Computed values

tetragonal IrTi by HSE → density of states within about 0.2 eV of the Fermi level 0.581 states/eV per atom, mean Fermi velocity 5.793 10⁵ m/s, energy relative to the Cmmm structure 55.21 meV/atom